First-principles data

Task: estimate the DFT-r2SCAN result for the (101) surface of SrS2 (I4/mcm) (ending in half a plane of Sr over S, from the bulk band edges).
Answer: electron affinity 1.93 eV

Q: What does DFT-r2SCAN give for a M'-type gadolinium tantalate(001) slab (terminated by O over O and GdTa, from the bulk band edges)?
A: The electron affinity is 3.28 eV.

Task: estimate the DFT-HSE06 result for an orthorhombic SrBa₂As₄(100) slab (Fdd2) (terminated by As over As and Ba₂Sr, from the bulk band edges).
Answer: electron affinity 2.38 eV

Q: What does r²SCAN+rVV10 give for a monoclinic C₁₄H₁₀AgN₅O₃S₂(001) slab (P2/c) (terminated by H over N, from the bulk band edges)?
A: The electron affinity is 3.64 eV.

Q: What does DFT-HSE06 give for a monoclinic C₁₂H₁₄N₂NiO₄(101̄) slab (C2/c) (terminated by a half-occupied layer of H over 0.5 H (out of C₂H), a half-occupied layer of H, a half-occupied layer of N, a half-occupied layer of C, a half-occupied layer of CH, a half-occupied layer of H, a half-occupied layer of H, H, H, a half-occupied layer of CH, a half-occupied layer of C, a half-occupied layer of N, a half-occupied layer of H, C₂H₀.₅ (out of C₂H), O, a half-occupied layer of H and O, from the bulk band edges)?
A: The electron affinity is 2.60 eV.

Task: estimate the DFT-HSE06 result for an orthorhombic HgAg₂GeSe₂S₂(010) slab (Fmm2) (terminated by a half-occupied layer of Ag over Se, from the bulk band edges).
Answer: electron affinity 5.63 eV

Q: What does DFT-HSE06 give for a triclinic Lu₂CuS₂O₁₄Te₂(010) slab (P1̄) (terminated by O over 2 O, from the bulk band edges)?
A: The electron affinity is 3.63 eV.

Q: What does DFT-r2SCAN give for the (11-2) surface of MgMo2O7 (P21/c) (ending in O (out of 3 O) over O (out of MoO2), half a plane of O, O, MoO (out of MoO2), MoO, 2 O (out of 3 O) and MgO, from the bulk band edges)?
A: The electron affinity is 5.18 eV.

Task: estimate the DFT-r2SCAN result for a cubic ZrSr₆O₈(210) slab (Fm3̄m) (terminated by ZrO₂ (out of Sr₂ZrO₂) over O, from the bulk band edges).
Answer: electron affinity 0.71 eV

Q: What does DFT-HSE06 give for the (110) surface of chalcopyrite GaAlAs2 (I-42d) (ending in GaAlAs2 over GaAlAs2, from the bulk band edges)?
A: The electron affinity is 3.48 eV.

Q: What does DFT-HSE06 give for a γ-nickel orthosilicate(100) slab (terminated by a half-occupied layer of Ni₂O₄ over Si, Ni₂O₄, Si, Ni₂O₄, Si, Ni₂O₄ and Si, from the bulk band edges)?
A: The electron affinity is 3.20 eV.

Task: estimate the DFT-HSE06 result for a cubic NiMg₃O₄(310) slab (Pm3̄m) (terminated by NiO (out of MgNiO₂) over a half-occupied layer of Mg₂O₂ and MgNiO₂, from the bulk band edges).
Answer: electron affinity 1.11 eV